AgMg2GaTe4 (space group I-42m, #121) / r2SCAN + SOC / n_i(900 K): 3.9e+15 per cm³
AgAsO3 (space group R-3, #148) / r2SCAN + SOC (remark: The undoped crystal's own electrons and holes change the coefficient by 10 μV/K or more up to 10¹⁹ per cm³ at 900 K, and the second set's often at heavier doping and lower temperature too. Those values hang on the gap, and on giving electrons and holes the same relaxation time. r2SCAN usually makes a gap too narrow. HSE06 gives these bands a gap of 2.17 eV) / n_i(600 K): 9.1e+15 per cm³ / n_i(900 K): 4e+17 per cm³
BiIn2S4 (space group Imma, #74) / r2SCAN + SOC (remark: The undoped crystal's own electrons and holes change the coefficient by 10 μV/K or more up to 10²¹ per cm³ at 300 K, up to 10²¹ at 600 K and up to 10²¹ at 900 K, and the second set's often at heavier doping and lower temperature too. Those values, of which some even have their sign reversed, hang on the overlap, and on giving electrons and holes the same relaxation time. r2SCAN can close a real gap. HSE06 gives these bands no gap) / n_i(300 K): 2.4e+21 per cm³ / n_i(600 K): 2.4e+21 per cm³ / n_i(900 K): 2.4e+21 per cm³
WS2 (space group P-6m2, #187) / r2SCAN + SOC (remark: The undoped crystal's own electrons and holes change the coefficient by 10 μV/K or more up to 10¹⁸ per cm³ at 900 K, and the second set's often at heavier doping and lower temperature too. Those values hang on the gap, and on giving electrons and holes the same relaxation time. r2SCAN usually makes a gap too narrow. HSE06 gives these bands a gap of 1.59 eV) / n_i(600 K): 1.1e+15 per cm³ / n_i(900 K): 9.6e+16 per cm³
Pt3Sb (space group I4/mmm, #139) / HSE06 + SOC / n_i(300 K): 9.7e+20 per cm³ / n_i(600 K): 9.9e+20 per cm³ / n_i(900 K): 1e+21 per cm³
Cu2MoTe4 (space group I-42m, #121) / HSE06 + SOC / n_i(600 K): 9.7e+16 per cm³ / n_i(900 K): 2.3e+18 per cm³
Hf2ZrPd4Sb4 (space group I-42m) / r2SCAN + SOC (remark: The undoped crystal's own electrons and holes change the coefficient by 10 μV/K or more up to 10¹⁹ per cm³ at 900 K, and the second set's often at heavier doping and lower temperature too. Those values hang on the gap, and on giving electrons and holes the same relaxation time. HSE06 gives these bands a gap of 0.93 eV) / n_i(600 K): 6.2e+16 per cm³ / n_i(900 K): 1.9e+18 per cm³
LuB2C2 (space group P4/mbm, #127) / HSE06 + SOC / n_i(300 K): 3.8e+21 per cm³ / n_i(600 K): 3.8e+21 per cm³ / n_i(900 K): 3.9e+21 per cm³
SrAuScTe3 (space group P21/m, #11) / HSE06 + SOC / n_i(300 K): 1.1e+14 per cm³ / n_i(600 K): 8.8e+16 per cm³ / n_i(900 K): 1.2e+18 per cm³
SrAg2SiSe2S2 (space group C2) / HSE06 + SOC / n_i(900 K): 4.4e+15 per cm³
CuVO4 (space group Imma, #74) / r2SCAN + SOC (remark: The undoped crystal's own electrons and holes change the coefficient by 10 μV/K or more up to 10¹⁹ per cm³ at 600 K and up to 10²⁰ at 900 K, and the second set's often at heavier doping and lower temperature too. Those values hang on the gap, and on giving electrons and holes the same relaxation time. r2SCAN usually makes a gap too narrow. HSE06 gives these bands a gap of 1.88 eV) / n_i(300 K): 4.3e+16 per cm³ / n_i(600 K): 9.8e+18 per cm³ / n_i(900 K): 7.6e+19 per cm³
Y4Te3Se4 (space group C2/m, #12) / r2SCAN + SOC / n_i(900 K): 3e+16 per cm³
Sn2SeS3 (space group Pm) / r2SCAN + SOC (remark: The undoped crystal's own electrons and holes change the coefficient by 10 μV/K or more up to 10¹⁸ per cm³ at 900 K, and the second set's often at heavier doping and lower temperature too. Those values hang on the gap, and on giving electrons and holes the same relaxation time. r2SCAN usually makes a gap too narrow. HSE06 gives these bands a gap of 1.75 eV) / n_i(900 K): 7.4e+16 per cm³
TiGeO4 (space group P21/c, #14) / r2SCAN + SOC / n_i(900 K): 1.1e+15 per cm³
CuCdGaS3 (space group Cm) / r2SCAN + SOC (remark: The undoped crystal's own electrons and holes change the coefficient by 10 μV/K or more up to 10¹⁸ per cm³ at 600 K and up to 10¹⁹ at 900 K, and the second set's often at heavier doping and lower temperature too. Those values, of which some even have their sign reversed, hang on the gap, and on giving electrons and holes the same relaxation time. r2SCAN usually makes a gap too narrow. HSE06 gives these bands a gap of 1.42 eV) / n_i(600 K): 1.5e+17 per cm³ / n_i(900 K): 1.7e+18 per cm³
orthorhombic antiperovskite Ca3GeO (space group Pnma, #62) / HSE06 + SOC / n_i(300 K): 1.6e+13 per cm³ / n_i(600 K): 3.2e+16 per cm³ / n_i(900 K): 5.9e+17 per cm³
GaTe (space group R-3m, #166) / r2SCAN + SOC (remark: The undoped crystal's own electrons and holes change the coefficient by 10 μV/K or more up to 10¹⁸ per cm³ at 600 K and up to 10¹⁹ at 900 K, and the second set's often at heavier doping and lower temperature too. Those values, of which some even have their sign reversed, hang on the gap, and on giving electrons and holes the same relaxation time. r2SCAN usually makes a gap too narrow. HSE06 gives these bands a gap of 0.70 eV) / n_i(300 K): 7e+15 per cm³ / n_i(600 K): 6.7e+17 per cm³ / n_i(900 K): 4.1e+18 per cm³
SiTe2 (space group P21/c) / HSE06 + SOC / n_i(600 K): 5e+14 per cm³ / n_i(900 K): 5.1e+16 per cm³
AlB2-type ZrB2 (space group P6/mmm, #191) / r2SCAN + SOC (remark: The undoped crystal's own electrons and holes change the coefficient by 10 μV/K or more up to 10²¹ per cm³ at 300 K, up to 10²¹ at 600 K and up to 10²¹ at 900 K, and the second set's often at heavier doping and lower temperature too. Those values, of which some even have their sign reversed, hang on the overlap, and on giving electrons and holes the same relaxation time. r2SCAN can close a real gap. HSE06 gives these bands no gap) / n_i(300 K): 1.3e+21 per cm³ / n_i(600 K): 1.3e+21 per cm³ / n_i(900 K): 1.4e+21 per cm³
MoAl3 (space group C2/m, #12) / HSE06 + SOC / n_i(300 K): 1.7e+18 per cm³ / n_i(600 K): 1.5e+19 per cm³ / n_i(900 K): 4.3e+19 per cm³
Cu3VTe2Se2 (space group Cmm2, #35) / r2SCAN + SOC (remark: The undoped crystal's own electrons and holes change the coefficient by 10 μV/K or more up to 10¹⁸ per cm³ at 600 K and up to 10¹⁹ at 900 K, and the second set's often at heavier doping and lower temperature too. Those values hang on the gap, and on giving electrons and holes the same relaxation time. r2SCAN usually makes a gap too narrow) / n_i(600 K): 2.6e+17 per cm³ / n_i(900 K): 5.2e+18 per cm³
Ba3Zn2As4 (space group C2/m, #12) / r2SCAN + SOC (remark: The undoped crystal's own electrons and holes change the coefficient by 10 μV/K or more up to 10²⁰ per cm³ at 300 K, up to 10²⁰ at 600 K and up to 10²⁰ at 900 K, and the second set's often at heavier doping and lower temperature too. Those values, of which some even have their sign reversed, hang on the overlap, and on giving electrons and holes the same relaxation time. r2SCAN can close a real gap. HSE06 gives these bands no gap) / n_i(300 K): 6.4e+19 per cm³ / n_i(600 K): 1.2e+20 per cm³ / n_i(900 K): 1.7e+20 per cm³
SnNb3S6 (space group P6322, #182) / HSE06 + SOC / n_i(300 K): 3e+21 per cm³ / n_i(600 K): 3e+21 per cm³ / n_i(900 K): 3e+21 per cm³
ZrNiGe (space group Pnma, #62) / r2SCAN + SOC (remark: The undoped crystal's own electrons and holes change the coefficient by 10 μV/K or more up to 10²¹ per cm³ at 300 K, up to 10²¹ at 600 K and up to 10²¹ at 900 K, and the second set's often at heavier doping and lower temperature too. Those values, of which some even have their sign reversed, hang on the overlap, and on giving electrons and holes the same relaxation time. HSE06 gives these bands no gap) / n_i(300 K): 2.7e+20 per cm³ / n_i(600 K): 4.9e+20 per cm³ / n_i(900 K): 8.6e+20 per cm³
BeZnSi2P4 (space group I-4, #82) / HSE06 + SOC / n_i(900 K): 6e+14 per cm³
NiP2Se6 (space group C2) / r2SCAN + SOC (remark: The undoped crystal's own electrons and holes change the coefficient by 10 μV/K or more up to 10¹⁸ per cm³ at 300 K, up to 10²⁰ at 600 K and up to 10²¹ at 900 K, and the second set's often at heavier doping and lower temperature too. Those values, of which some even have their sign reversed, hang on the gap, and on giving electrons and holes the same relaxation time. r2SCAN usually makes a gap too narrow. HSE06 gives these bands a gap of 0.56 eV) / n_i(300 K): 8.3e+17 per cm³ / n_i(600 K): 2.7e+19 per cm³ / n_i(900 K): 1.3e+20 per cm³
antiperovskite Sr3SbN (space group Pm-3m, #221) / HSE06 + SOC / n_i(600 K): 6.3e+15 per cm³ / n_i(900 K): 2.1e+17 per cm³
Bi2Sb2S3 (space group R-3m, #166) / HSE06 + SOC / n_i(300 K): 1.9e+17 per cm³ / n_i(600 K): 6.1e+18 per cm³ / n_i(900 K): 3.1e+19 per cm³
CdAl4Sb4S (space group R3m, #160) / r2SCAN + SOC (remark: The undoped crystal's own electrons and holes change the coefficient by 10 μV/K or more up to 10¹⁸ per cm³ at 900 K, and the second set's often at heavier doping and lower temperature too. Those values hang on the gap, and on giving electrons and holes the same relaxation time. r2SCAN usually makes a gap too narrow. HSE06 gives these bands a gap of 1.14 eV) / n_i(600 K): 4.2e+15 per cm³ / n_i(900 K): 1.3e+17 per cm³
BiAsTeSe2 (space group R3m, #160) / HSE06 + SOC / n_i(300 K): 1.4e+16 per cm³ / n_i(600 K): 7.4e+17 per cm³ / n_i(900 K): 4.8e+18 per cm³
BaSn (space group Cmcm) / r2SCAN + SOC (remark: The undoped crystal's own electrons and holes change the coefficient by 10 μV/K or more up to 10²⁰ per cm³ at 300 K, up to 10²⁰ at 600 K and up to 10²¹ at 900 K, and the second set's often at heavier doping and lower temperature too. Those values, of which some even have their sign reversed, hang on the overlap, and on giving electrons and holes the same relaxation time. r2SCAN can close a real gap. HSE06 gives these bands no gap) / n_i(300 K): 3.3e+20 per cm³ / n_i(600 K): 3.8e+20 per cm³ / n_i(900 K): 4.8e+20 per cm³
GaGeSb (space group P-3m1) / r2SCAN + SOC (remark: The undoped crystal's own electrons and holes change the coefficient by 10 μV/K or more up to 10²⁰ per cm³ at 300 K, up to 10²⁰ at 600 K and up to 10²⁰ at 900 K, and the second set's often at heavier doping and lower temperature too. Those values hang on the overlap, and on giving electrons and holes the same relaxation time. r2SCAN can close a real gap. HSE06 gives these bands no gap) / n_i(300 K): 7e+19 per cm³ / n_i(600 K): 9e+19 per cm³ / n_i(900 K): 1.2e+20 per cm³